Computed values

Calculations on Ir2 O6 Sr1 [P-31m, no. 162] with DFT (LDA) (remark: doubtful: it includes the strain energy of another functional's geometry) yield an E_form of -1.70 eV/atom.
Calculations on Se4 Ti5 [I4/m, no. 87] with r2SCAN+SOC (remark: doubtful: it includes the strain energy of another functional's geometry) yield an E_form of -1.19 eV/atom.
Calculations on Ir1 Pd1 W6 [Pm-3, no. 200] with PET-OMat-S (machine-learned potential) yield an E_form of 0.11 eV/atom.
With PET-OMat-S (machine-learned potential), we obtain for Mo1 Nb2 W2 [Fmm2, no. 42] an E_form of -0.03 eV/atom.
Calculations on ZrNi2Ge3 [I4/mmm] with DFT-r2SCAN yield an E_form of -0.49 eV/atom.
Calculations on Ir4Sb3AsS4 [R3] with DFT-HSE06 yield an E_form of -0.69 eV/atom.
Calculations on Al1 Ge1 Nd1 Si1 [P3m1, no. 156] with DFT-PBEsol yield an E_form of -0.53 eV/atom.
With SevenNet-0+D3(BJ) (machine-learned potential), we obtain for YbTaO4 [P2/c] an E_form of -2.85 eV/atom.
Calculations on Nb10Se3O [Amm2] with MACE-MPA-0 (machine-learned potential) (remark: doubtful: it includes the strain energy of another functional's geometry) yield an E_form of -0.55 eV/atom.
Calculations on Cd1 Hg2 Se3 [Cc, no. 9] with SevenNet-l3i5+D3(BJ) (machine-learned potential) yield an E_form of -0.30 eV/atom.
With DFT (LDA), we obtain for Cd2HgSeTe2 [Cm] (remark: doubtful: it includes the strain energy of another functional's geometry) an E_form of -0.31 eV/atom.
Calculations on Hf2TiS5Se [Cm] with PET-OMat-S+D3(BJ) (machine-learned potential) yield an E_form of -1.54 eV/atom.